Compound	System	Method	Mean q$_B$(Lu) [e]	Mean q$_B$(Hf) [e]	Mean q$_B$(Zr) [e]	Mean q$_B$(O) [e]
polar orthorhombic (Pca21) Hf0.5Zr0.5O2 with Lu on 6.25% of the cation sites and compensating vacancies on 1.56% of the O sites	clamped to the polar phase's (111) plane at -2% biaxial strain, in its own lowest orientation, one quasi-random Hf15Zr15Lu2O63 cell	r2SCAN+rVV10	2.20	2.72	2.68	-1.36